Computed values

We ran r²SCAN+rVV10 on Pb2SbI [R-3m, no. 166] and found that its density ρ is 7.74 g/cm3, its formation energy ΔE_cp relative to the most competing phases is -24 meV per atom and its E_coh per atom is 2.94 eV per atom.
When the titanium molybdenum carbide Ti2MoC3 [P63/mmc, no. 194] is calculated with DFT-r2SCAN, the density ρ is 6.24 g/cm3, the formation energy ΔE_cp relative to the most competing phases is -16 meV per atom, the E_coh per atom is 7.07 eV per atom and the D(E_F) is 0.03 per eV per atom.
When TaBe2 intermetallic [P6/mmm, no. 191] is calculated with DFT-r2SCAN, the density ρ is 9.70 g/cm3, the E_coh per atom is 5.41 eV per atom and the D(E_F) is 0.303 per eV per atom. In the lab, TaBe2 (Fd-3m) shows a density of 9.577 g/cm³ (X-ray density).
When the rhodium telluride Rh2Te3 [P-31m, no. 162] is calculated with DFT-r2SCAN, the density ρ is 8.45 g/cm3, the E_coh per atom is 3.95 eV per atom and the D(E_F) is 0.719 per eV per atom.
We ran DFT-r2SCAN on the thallium bismuth selenide TlBiSe2 [R-3m, no. 166] and found that its density ρ is 7.86 g/cm3, its formation energy ΔE_cp relative to the most competing phases is -49 meV per atom and its E_coh per atom is 2.86 eV per atom.
We ran DFT-r2SCAN on NaRhS2 [R-3m] and found that its density ρ is 4.47 g/cm3, its formation energy ΔE_cp relative to the most competing phases is 10 meV per atom and its E_coh per atom is 4.04 eV per atom.
We ran DFT-r2SCAN on benitoite (TiBaSi3O9) and found that its density ρ is 3.66 g/cm3, its formation energy ΔE_cp relative to the most competing phases is -21 meV per atom and its E_coh per atom is 6.51 eV per atom. Experiment gives it a density of 3.64 g/cm³ (benitoite, measured specific gravity).
We ran DFT-r2SCAN on TiBH [R-3m, no. 166] and found that its density ρ is 4.23 g/cm3, its formation energy ΔE_cp relative to the most competing phases is 13 meV per atom, its E_coh per atom is 5.22 eV per atom and its D(E_F) is 0.17 per eV per atom.
We ran DFT-r2SCAN on the zinc aluminum selenide ZnAl2Se4 [Fd-3m, no. 227] and found that its density ρ is 4.87 g/cm3, its formation energy ΔE_cp relative to the most competing phases is 42 meV per atom and its E_coh per atom is 3.63 eV per atom. Measurements on it find a density of 4.84 g/cm³ (spinel, high-pressure phase, made at 4.5 GPa and 400 C, X-ray density).
We ran DFT-r2SCAN on MgCdSn2P4 [I-42m] and found that its density ρ is 4.11 g/cm3, its formation energy ΔE_cp relative to the most competing phases is 20 meV per atom and its E_coh per atom is 3.13 eV per atom.
We ran DFT-r2SCAN on Na4Pt3 [P4/mmm] and found that its density ρ is 8.07 g/cm3, its E_coh per atom is 3.00 eV per atom and its D(E_F) is 0.242 per eV per atom.
When Li2CoIn intermetallic [I-4m2, no. 119] is calculated with DFT-r2SCAN, the density ρ is 5.00 g/cm3, the formation energy ΔE_cp relative to the most competing phases is 219 meV per atom, the E_coh per atom is 2.62 eV per atom and the D(E_F) is 0.40 per eV per atom.